First-principles data

DD-r2SCAN run on wurtzite GaN (P63mc), Ge on N's site, in its lowest form at each charge (remark: not checked against measurements) finished: minimum principal component of the elastic dipole tensor for q = 0 (positive = expansive) = 18.2 eV, second-largest principal component of the elastic dipole tensor for charge state 0 (positive if the defect expands the lattice) = 25.0 eV, highest principal component of the elastic dipole tensor, P_max (charge state 0, positive for expansion of the host) = 27.1 eV
r²SCAN run on diamond cubic Si (Fd-3m), substitutional Tl dopant, lowest-energy configuration for each charge state finished: minimum principal component of the elastic dipole tensor for q = 0 (positive = expansive) = 2.6 eV, second-largest principal component of the elastic dipole tensor for charge state 0 (positive if the defect expands the lattice) = 10.1 eV, highest principal component of the elastic dipole tensor, P_max (charge state 0, positive for expansion of the host) = 10.1 eV
HSE run on wurtzite AlN, Mn-on-Al substitution, lowest-energy configuration for each charge state (remark: not checked against measurements) finished: minimum principal component of the elastic dipole tensor for q = 0 (positive = expansive) = -0.4 eV, second-largest principal component of the elastic dipole tensor for charge state 0 (positive if the defect expands the lattice) = 6.2 eV, highest principal component of the elastic dipole tensor, P_max (charge state 0, positive for expansion of the host) = 6.2 eV
r²SCAN run on zinc-blende SiGe, Ga-on-Si substitution adjacent to a Si vacancy defect, chemically ordered alloy, most stable configuration at every charge state (remark: not checked against measurements) finished: minimum principal component of the elastic dipole tensor for q = 0 (positive = expansive) = -11.4 eV, second-largest principal component of the elastic dipole tensor for charge state 0 (positive if the defect expands the lattice) = -4.4 eV, highest principal component of the elastic dipole tensor, P_max (charge state 0, positive for expansion of the host) = 2.1 eV
r²SCAN run on cubic Y2O3 (Ia-3), O self-interstitial, lowest-energy configuration for each charge state (remark: not checked against measurements) finished: minimum principal component of the elastic dipole tensor for q = 0 (positive = expansive) = 2.0 eV, second-largest principal component of the elastic dipole tensor for charge state 0 (positive if the defect expands the lattice) = 7.5 eV, highest principal component of the elastic dipole tensor, P_max (charge state 0, positive for expansion of the host) = 11.2 eV
RPBE run on MnP-type NiSi (Pnma), vanadium (V, which isn't a vacancy) on Ni's site (remark: not checked against measurements) finished: lowest eigenvalue of the elastic dipole tensor (positive for lattice expansion) = 2.3 eV, intermediate eigenvalue of the elastic dipole tensor (positive for lattice expansion) = 4.7 eV, largest principal value of the elastic dipole tensor (positive for lattice expansion) = 7.6 eV
r²SCAN run on monoclinic ZrO2 (P21/c), Ag on Zr's site, in its lowest form at each charge (remark: the supercell may bias an open shell's anisotropy; not checked against measurements) finished: algebraically smallest eigenvalue of P_ij, the elastic dipole tensor, in the -2 charge state with E_F at the valence-band edge (positive if the crystal expands) = 2.5 eV, intermediate principal value of the elastic dipole tensor (positive = expansive) for charge state -2, Fermi level at the VBM = 9.3 eV, P_1 in the -2 charge state for E_F = E_v (elastic dipole principal values ordered P_1 ≥ P_2 ≥ P_3, positive for dilatation of the crystal) = 14.6 eV
DD-r2SCAN run on θ-Al2O3, F-on-O substitution adjacent to an O vacancy defect, lowest-energy configuration for each charge state (remark: not checked against measurements) finished: algebraically smallest eigenvalue of P_ij, the elastic dipole tensor, in the +1 charge state with E_F at the valence-band edge (positive if the crystal expands) = -4.7 eV, intermediate principal value of the elastic dipole tensor (positive = expansive) for charge state +1, Fermi level at the VBM = -1.1 eV, P_1 in the +1 charge state for E_F = E_v (elastic dipole principal values ordered P_1 ≥ P_2 ≥ P_3, positive for dilatation of the crystal) = 2.4 eV
r²SCAN run on C (Fd-3m), B–vacancy pair, at the lowest point of the migration energy curve (remark: the pair may not be bound; this method missed its lab check) finished: algebraically smallest eigenvalue of P_ij, the elastic dipole tensor, in the -2 charge state with E_F at the valence-band edge (positive if the crystal expands) = -14.4 eV, intermediate principal value of the elastic dipole tensor (positive = expansive) for charge state -2, Fermi level at the VBM = 6.7 eV, P_1 in the -2 charge state for E_F = E_v (elastic dipole principal values ordered P_1 ≥ P_2 ≥ P_3, positive for dilatation of the crystal) = 17.0 eV
GGA-PBEsol run on rock-salt ZrN, P-on-N substitution adjacent to a N vacancy defect, at the lowest point of the migration energy curve (remark: not checked against measurements) finished: lowest eigenvalue of the elastic dipole tensor (positive for lattice expansion) = 17.2 eV, intermediate eigenvalue of the elastic dipole tensor (positive for lattice expansion) = 20.4 eV, largest principal value of the elastic dipole tensor (positive for lattice expansion) = 20.4 eV
DD-r2SCAN run on HfO2 (Pca21), W on Hf's site, in its lowest form at each charge (remark: the supercell may bias an open shell's anisotropy; not checked against measurements) finished: minimum principal component of the elastic dipole tensor for q = 0 (positive = expansive) = -4.0 eV, second-largest principal component of the elastic dipole tensor for charge state 0 (positive if the defect expands the lattice) = -3.0 eV, highest principal component of the elastic dipole tensor, P_max (charge state 0, positive for expansion of the host) = -2.8 eV
GGA-PBEsol run on C54 TiSi2, F interstitial defect, at the lowest point of the migration energy curve (remark: a rival form or path lies close; not checked against measurements) finished: lowest eigenvalue of the elastic dipole tensor (positive for lattice expansion) = 9.8 eV, intermediate eigenvalue of the elastic dipole tensor (positive for lattice expansion) = 10.8 eV, largest principal value of the elastic dipole tensor (positive for lattice expansion) = 19.2 eV
DD-r2SCAN run on InGaZnO4 (P2/m), Hf on In's site next to Zn on Ga's site, with its cations ordered, in its lowest form at each charge (remark: the supercell may bias an open shell's anisotropy; not checked against measurements) finished: algebraically smallest eigenvalue of P_ij, the elastic dipole tensor, in the +1 charge state with E_F at the valence-band edge (positive if the crystal expands) = 1.5 eV, intermediate principal value of the elastic dipole tensor (positive = expansive) for charge state +1, Fermi level at the VBM = 3.5 eV, P_1 in the +1 charge state for E_F = E_v (elastic dipole principal values ordered P_1 ≥ P_2 ≥ P_3, positive for dilatation of the crystal) = 8.2 eV
RPBE run on L12 ScAl3, Au-on-Al substitution (remark: not checked against measurements) finished: lowest eigenvalue of the elastic dipole tensor (positive for lattice expansion) = -0.8 eV, intermediate eigenvalue of the elastic dipole tensor (positive for lattice expansion) = 1.3 eV, largest principal value of the elastic dipole tensor (positive for lattice expansion) = 1.3 eV
DD-r2SCAN run on ZrHfO4 (Pc), Al-on-Hf substitution adjacent to an O vacancy defect, chemically ordered alloy, most stable configuration at every charge state (remark: the supercell may bias an open shell's anisotropy; not checked against measurements) finished: minimum principal component of the elastic dipole tensor for q = 0 (positive = expansive) = -17.0 eV, second-largest principal component of the elastic dipole tensor for charge state 0 (positive if the defect expands the lattice) = -11.5 eV, highest principal component of the elastic dipole tensor, P_max (charge state 0, positive for expansion of the host) = -2.2 eV
r²SCAN run on bixbyite In2O3 (Ia-3), Al-on-In substitution adjacent to a N-on-O substitution, lowest-energy configuration for each charge state (remark: the supercell may bias an open shell's anisotropy; not checked against measurements) finished: minimum principal component of the elastic dipole tensor for q = 0 (positive = expansive) = -11.7 eV, second-largest principal component of the elastic dipole tensor for charge state 0 (positive if the defect expands the lattice) = -10.1 eV, highest principal component of the elastic dipole tensor, P_max (charge state 0, positive for expansion of the host) = -8.7 eV